Simulation summary

* β-Ga2O3 (space group C2/m), interstitial N: DD-RSH-CAM shortest N–O bond length, q = +3 1.18 angstrom, shortest N–O bond length, q = +1 1.21 angstrom, shortest N–O bond length, q = 0 1.31 angstrom